First-principles data

Ti2Ge in I4/mmm was studied in r2SCAN, where its density of states within about 0.2 eV of the Fermi level equals 0.943 states/eV per atom, its Drude plasma energy (mean over directions) equals 3.805 eV, its Drude plasma energy (in the basal plane) equals 4.043 eV, its Drude plasma energy (along c) equals 3.278 eV, its resistivity times mean free path, ρλ (mean over directions) equals 10.39 10⁻¹⁶ Ω m² and its resistivity times mean free path, ρλ (in the basal plane) equals 9.313 10⁻¹⁶ Ω m².
Within HISS, rhombohedral Ge₃Pb in No. 160 (on the lattice of SnGe3) is found to have a density of states within about 0.2 eV of the Fermi level of 0.036 states/eV per atom.
tetragonal C₄MoNbTi₂ in No. 99 was studied in PBEsol, where its density of states within about 0.2 eV of the Fermi level equals 0.361 states/eV per atom, its shear modulus (Hill average) equals 204.7 GPa, its Young's modulus (Hill average) equals 501.2 GPa, its elastic constant C11 equals 566.0 GPa, its elastic constant C12 equals 222.6 GPa and its elastic constant C13 equals 121.8 GPa.
orthorhombic MnPt₄VZr₂ in No. 65 was studied in r2SCAN+rVV10, where its density of states within about 0.2 eV of the Fermi level equals 0.580 states/eV per atom, its spin polarisation near the Fermi level equals 5.09 % and its largest spin moment on one atom equals 4.089 μB.
Within WC, cubic WO₂ (tungsten dioxide) in No. 225 is found to have a density of states within about 0.2 eV of the Fermi level of 1.423 states/eV per atom and a mean Fermi velocity of 2.084 10⁵ m/s.
cubic OSr₃Zn in No. 221 was studied in LDA, where its density of states within about 0.2 eV of the Fermi level equals 0.956 states/eV per atom.
hexagonal Al₃Ga₂Mg₃Pd in No. 189 was studied in WC, where its density of states within about 0.2 eV of the Fermi level equals 0.352 states/eV per atom.
tetragonal AlNi₆Zr in No. 123 (-3% biaxial strain in the (110) plane) was studied in r2SCAN-L, where its density of states within about 0.2 eV of the Fermi level equals 0.660 states/eV per atom.